DFT results

TiVTa6 in P4/mmm by r²SCAN -> phonon-limited resistivity at 300 K 34.3 μΩ cm
Pt$_{2}$Cu in C2/c, #15, constrained to the Al$_{2}$Cu lattice by PBEsol -> phonon-limited resistivity at 300 K 25.4 μΩ cm
Mg$_{5}$InGa in P4/mmm, #123 by PBEsol -> phonon-limited resistivity at 300 K 9.1 μΩ cm
Zr2SbS in R3m, on the lattice of Ti2SbS by PBEsol -> phonon-limited resistivity at 300 K 15.6 μΩ cm